Computed values

We ran ωB97M-V/C-PCM//B3LYP-D4 on the scission by HF(aq) with H3PO4(aq) of the Si–N bond in the SiF3-N(SiH3)2 cluster model of SiN_x (3 further explicit waters, etchant at 1 mol/L, its parts already together, associative path) (remark: this method missed its lab check) and found that its Gibbs free energy of association of the separated reactants into the reactant complex at 25 °C is 40.0 kJ mol⁻¹, its relative Gibbs energy of TS1 (Si-F bond forming and H transfer, 25 °C, separated reactants taken as zero) is 41.9 kJ mol⁻¹, its free energy of intermediate 1 (adduct) at 25 °C with respect to the separated reactants is 21.6 kJ mol⁻¹, its Gibbs energy ΔG at 25 °C of transition state 2 (2 hydrogen transfers) referenced to infinitely separated reactants is 43.0 kJ mol⁻¹, its relative Gibbs energy of the adduct INT2 (25 °C, separated reactants as zero) is 15.1 kJ mol⁻¹ and its Gibbs free energy of TS3 (Si-O bond formation) relative to the separated reactants at 25 °C is 20.2 kJ mol⁻¹.
We ran ωB97M-V/SMD//B3LYP-D4 on the aqueous cleavage of the Ge-Ge bond of Ge(GeH3)(OH)2-GeH3 (a cluster model of germanium) by water (helped by ethylenediamine) (3 further explicit waters, etchant at 1 mol/L, associative path) (remark: this method missed its lab check) and found that its Gibbs free energy of association of the separated reactants into the reactant complex at 25 °C is 16.3 kJ mol⁻¹, its free energy of intermediate 1 (adduct) at 25 °C with respect to the separated reactants is 55.0 kJ mol⁻¹, its ΔG‡ of TS2 (Ge–Ge scission, 25 °C) measured from the separated reactants is 82.9 kJ mol⁻¹, its ΔG of the second intermediate vs. separated reactants (bond broken, new group bound to the center, 25 °C) is 63.9 kJ mol⁻¹, its G_rel of the 3rd TS (H transfer, T = 25 °C, zero at separated reactants) is 92.8 kJ mol⁻¹ and its relative Gibbs energy of the post-reaction complex (25 °C, separated reactants as zero) is 5.4 kJ mol⁻¹.